1. Ni₂PdSe₄ (space group P1̄): r2SCAN meta-GGA electrons per atom (filled shells, Ni 3d) 8.7, band centre from the Fermi level (filled shells, Ni 3d) -2.16 eV, electrons per atom (filled shells, Pd 4d) 8.9, band centre from the Fermi level (filled shells, Pd 4d) -3.54 eV, electrons per atom (filled shells, Se 4p) 4.4, band centre from the Fermi level (filled shells, Se 4p) -4.00 eV
2. Ta₂V₃Co (space group R3̄m): r2SCAN meta-GGA electrons per atom (filled shells, Ta 5d) 4.0, band centre from the Fermi level (filled shells, Ta 5d) -2.07 eV, electrons per atom (filled shells, V 3d) 4.0, band centre from the Fermi level (filled shells, V 3d) -1.77 eV, electrons per atom (filled shells, Co 3d) 7.8, band centre from the Fermi level (filled shells, Co 3d) -2.58 eV
3. Bi₆ZnO₄(AsO₄)₄ (space group P1): r2SCAN meta-GGA electrons per atom (filled shells, Bi 6s) 1.8, band centre from the valence band top (filled shells, Bi 6s) -7.81 eV, electrons per atom (filled shells, Bi 6p) 1.3, band centre from the valence band top (filled shells, Bi 6p) -3.43 eV, electrons per atom (filled shells, Zn 3d) 9.9, band centre from the valence band top (filled shells, Zn 3d) -4.58 eV
4. K3Mg2NiF9 (space group P-3m1): r²SCAN+U electrons per atom (filled shells, K 3p) 6.0, band centre from the valence band top (filled shells, K 3p) -10.33 eV, electrons per atom (filled shells, Ni 3d) 8.1, band centre from the valence band top (filled shells, Ni 3d) -1.38 eV, electrons per atom (filled shells, F 2p) 5.8, band centre from the valence band top (filled shells, F 2p) -2.36 eV
5. AlAsO₄ (space group I4̄): r2SCAN meta-GGA electrons per atom (filled shells, Al 3p) 0.7, band centre from the valence band top (filled shells, Al 3p) -3.05 eV, electrons per atom (filled shells, As 4s) 0.5, band centre from the valence band top (filled shells, As 4s) -8.21 eV, electrons per atom (filled shells, As 4p) 1.2, band centre from the valence band top (filled shells, As 4p) -4.33 eV
6. Sc₂GaC (space group P6₃/mmc): r2SCAN meta-GGA electrons per atom (filled shells, Sc 3d) 1.7, electrons per atom (filled shells, Ga 4s) 1.4, band centre from the Fermi level (filled shells, Ga 4s) -5.28 eV, electrons per atom (filled shells, Ga 4p) 2.3, band centre from the Fermi level (filled shells, Ga 4p) -1.45 eV, electrons per atom (filled shells, C 2p) 3.5
7. RbMnP₃O₉ (space group Pnma): r²SCAN+U electrons per atom (filled shells, Rb 4p) 6.0, band centre from the valence band top (filled shells, Rb 4p) -9.49 eV, electrons per atom (filled shells, Mn 3d) 5.1, band centre from the valence band top (filled shells, Mn 3d) -1.49 eV, electrons per atom (filled shells, P 3p) 1.1, band centre from the valence band top (filled shells, P 3p) -6.91 eV
8. Pb₄Sn₂Ta₂O₁₃ (space group Imm2): r2SCAN meta-GGA electrons per atom (filled shells, Sn 5p) 0.9, band centre from the valence band top (filled shells, Sn 5p) -3.94 eV, electrons per atom (filled shells, Ta 5d) 2.3, band centre from the valence band top (filled shells, Ta 5d) -3.83 eV, electrons per atom (filled shells, O 2p) 5.0, band centre from the valence band top (filled shells, O 2p) -2.38 eV
9. Ca₂MgPtAl₃Ge₂ (space group Amm2): r2SCAN meta-GGA electrons per atom (filled shells, Ge 4p) 3.6, band centre from the Fermi level (filled shells, Ge 4p) -2.26 eV
10. Mg₃Ti₃In₂ (space group Amm2): r2SCAN meta-GGA electrons per atom (filled shells, Ti 3d) 3.0, band centre from the Fermi level (filled shells, Ti 3d) -1.20 eV, electrons per atom (filled shells, In 5s) 1.4, band centre from the Fermi level (filled shells, In 5s) -6.03 eV, electrons per atom (filled shells, In 5p) 3.3, band centre from the Fermi level (filled shells, In 5p) -2.42 eV
11. Zn₃(VO)₂(PO₄)₄ (space group Fmm2): r2SCAN meta-GGA electrons per atom (filled shells, Zn 3d) 9.9, band centre from the valence band top (filled shells, Zn 3d) -3.90 eV, electrons per atom (filled shells, V 3d) 2.9, band centre from the valence band top (filled shells, V 3d) -3.86 eV, electrons per atom (filled shells, P 3p) 1.0, band centre from the valence band top (filled shells, P 3p) -5.14 eV
12. Er₃Pd₈Sb₄ (space group Fm3̄m): r2SCAN meta-GGA electrons per atom (filled shells, Sb 5p) 3.6, band centre from the Fermi level (filled shells, Sb 5p) -3.88 eV